First-principles data

Ag2AlGaTe4 (I-4); GGA-PBE; unit-cell edge length a 6.442 Å; lattice parameter c 12.18 Å
cubic SrF2 (Fm-3m), (311) surface, 13.9 Å film; GGA-PBE (remark: doubtful: the cell's symmetry or starting geometry may have kept it from a lower structure); calculated direct gap Eg,dir 5.297 eV